Simulation summary

compound  case  theory  remark  activation energy of non-dissociative desorption at 250 °C (Arrhenius) [eV]  log10(ν_des / s⁻¹) for desorption of the intact molecule at 250 °C  log10[k_des,mol (s⁻¹)] at 150 °C  log10[k_des,mol (s⁻¹)] at 250 °C  log10[k_des,mol (s⁻¹)] at 350 °C  log10[k_des,mol (s⁻¹)] at 450 °C
amorphous SiO2 with 4.1 OH per 100 Å² of surface  bis(tert-butylimido)bis(dimethylamido)molybdenum adsorbed, 1.45 nm² periodic slab model  transition-state theory on r²SCAN+rVV10  not checked against measurements; one patch of a glass that a learned potential made; the slab has a lower form  1.27  21.2  6.0  8.9  10.9  12.3